crystal; space group; system; method; result
MgSe₆Zn₅; #25; -; N12; formation energy -0.71 eV per atom
Ga2Al3P5; C2; on the lattice of Ga2Al3As5; PBEsol; computed minimum direct band gap 1.666 eV